Calculated properties

a-InGaZnO4 (low density, 5.24 g/cc), 24 Zn atoms, quenched sample no. 2, free of defects by r²SCAN (remark: such values missed their lab check; a learned potential made the glass) → mean size of the quadrupole coupling C_Q of ⁶⁷Zn (over all) 24.8 MHz, mean size of the quadrupole coupling C_Q of ⁶⁷Zn (over the 17 bonded to 4 O) 25.9 MHz, mean size of the quadrupole coupling C_Q of ⁶⁷Zn (over the 7 bonded to 5 O) 22.0 MHz
NbN (niobium mononitride) (space group P-6m2, #187), hydrogen hopping between interstitial positions, excluding tunneling effects, slowest principal axis of D, parallel to the (001) plane by RPBE + harmonic transition-state theory on rescaled r2SCAN geometries and vibrations (remark: not checked against measurements) → log10 of the diffusivity in m²/s (100 °C) -34.1, log10 of the diffusivity in m²/s (400 °C) -21.4, log10 of the diffusivity in m²/s (800 °C) -15.4, activation energy of diffusion (Arrhenius slope at 400 °C) 2.12 eV, log10 of the diffusion prefactor D0 in m²/s (400 °C) -5.5
Ta (space group Im-3m), under a constant hydrostatic pressure of 8 GPa, in shear on (112) along [-1-11], other stresses relaxed, stress and strain counted from the hydrostatic state by r²SCAN → strain enthalpy (at 1.4% shear strain) 0.7 meV/atom, strain enthalpy (at 3.5% shear strain) 4.3 meV/atom, strain enthalpy (at 7% shear strain) 16.8 meV/atom, strain enthalpy (at 10.5% shear strain) 36.6 meV/atom, strain enthalpy (at 14% shear strain) 60.5 meV/atom
amorphous In-Ga-Zn oxide (In:Ga:Zn = 2:1:3), O atom (bonded to 3 In and 1 Zn at 2.01 to 2.23 Å), defect-free, quenched sample 1 by LAK on r2SCAN geometries (remark: such values missed their lab check; a learned potential made the glass) → quadrupole coupling C_Q of ¹⁷O -0.95 MHz
a-SiO2 functionalized with OH at 4.1 groups/nm², Cl atom (bonded to Ga; one of 3 alike) of intact adsorbed GaCl3, at a coverage of 0.69/nm² by r2SCAN+rVV10 (remark: one small patch, and a learned potential made the glass; the surface is metastable, as it has a lower form) → bond length Cl-Ga 2.13 Å, height above the adsorbate-free surface's top heavy atom 1.9 Å
elementary step CH2CHCHCH2* + O* → CH2CHCCH2* + OH* on Ir(111) by harmonic transition-state theory on optB88-vdW//rev-vdW-DF2 (remark: the same calculation in rev-vdW-DF2 missed its lab check on barriers; a lower path, on which other bonds change too, may exist) → log10 of the forward rate constant in s⁻¹ (200 °C, per site at unit coverages) -2.9, log10 of the forward rate constant in s⁻¹ (300 °C, per site at unit coverages) -0.1, log10 of the forward rate constant in s⁻¹ (400 °C, per site at unit coverages) 1.9, log10 of the backward rate constant in s⁻¹ (300 °C, per site at unit coverages) -0.6
amorphous HfO2 with 6.7 OH per 100 Å² of surface, H2 adsorbed on a full inhibitor layer of aniline (bound by aniline + OH* → C6H6N* + H2O; 4.2 per nm²), 1.19 nm² supercell by HSE06-D3(BJ)//r2SCAN+rVV10 (remark: r2SCAN+rVV10 missed its lab check on layers' densities and losses; one patch of a glass that a learned potential made) → molecular adsorption energy (negative if bound) -0.08 eV
the reaction C2H5* + O* → C2H4* + OH* on Rh(211) by RPBE//rev-vdW-DF2 → activation barrier from the separately adsorbed reactants 1.35 eV
hexafluoroacetylacetone (enol) adsorbed on amorphous Si3N4 with 4.3 NH2 and 4.3 NH per nm², coverage 0.86 per nm², reacted: split into C5HO2F6 (unbound) and H (on N), 1 O-H bond opened by rev-vdW-DF2//r2SCAN+rVV10 (remark: not checked against measurements; one small patch, and a learned potential made the glass; the surface is metastable, as it has a lower form; other products may be lower) → reactive adsorption energy from the gas (negative if exothermic) -1.33 eV
Σ21 (4-21)[11-2] symmetric tilt grain boundary in rock-salt ZrN by r²SCAN (remark: not checked against measurements) → work of separation 2.62 J/m²
a free-standing (112) film of 8 cation layers cut from tetragonal (P42/nmc) Hf0.5Zr0.5O2, indexed on a 3.6 × 3.6 × 5.2 Å cell, Hf and Zr in alternate planes, with 3 NH3 taken up on each face per 37 Å² cell by one-shot HSE06 on r2SCAN+rVV10 orbitals and geometries (remark: not checked against measurements; it may have no barrier to the lower form; some molecules are loosely bound and turn easily; sensitive to the arrangement of H; only metastable; the k-mesh can miss a band edge) → ionisation energy (mean of both faces) 5.57 eV, electron affinity (mean of both faces) 0.85 eV, calculated band gap (counting any surface states) 4.7 eV
Ru_Si defect 0.6 Å beneath the Co/Si-terminated (100) surface of CoSi by rev-vdW-DF2 (remark: this method missed its lab check on pure metals) → segregation energy (from the like site 4.4 Å deep, negative if this site is favored) -0.65 eV
m-zirconium dioxide, interstitial hydrogen atom (H(i)), ground-state configuration in each charge state by r²SCAN (remark: not checked against measurements) → lowest principal value of the elastic dipole (positive if it expands the crystal) (charge -1, Fermi level at the valence band top) -1.3 eV, middle principal value of the elastic dipole (positive if it expands the crystal) (charge -1, Fermi level at the valence band top) 3.2 eV, highest principal value of the elastic dipole (positive if it expands the crystal) (charge -1, Fermi level at the valence band top) 9.0 eV
aniline adsorbed on Si0.5Ge0.5(100)-(2×1), with one H on each dimer atom, not dissociated, surface concentration 0.82E14 cm-2 by RPBE-D3//r2SCAN+rVV10 (remark: not checked against measurements; one random arrangement of the alloy) → adsorption energy (negative if bound) -0.41 eV
amorphous 3:1:1 indium-gallium-zinc oxide, O atom (bonded to 1 In, 1 Ga and 1 Zn; 2.91 Å from the defect) at interstitial H (charge -1; as H on metal; nearest metals In at 1.8 Å, In at 2.2 Å, Ga at 2.9 Å, In at 3.0 Å and Zn at 3.7 Å) by r²SCAN (remark: such values missed their lab check; a learned potential made the glass; usually not the lowest form at this charge; includes a lasting rearrangement of the glass; the sign means little, as η is near 1) → quadrupole coupling C_Q of ¹⁷O 4.34 MHz, field-gradient asymmetry η 0.91
gaseous TeMe(SH), name: methyl(sulfanyl)tellurium by ωB97X-D3(BJ) → Hirshfeld charge on the Te atom 0.10 e, Hirshfeld charge on the methyl ligand -0.03 e, Hirshfeld charge on the sulfanyl ligand -0.08 e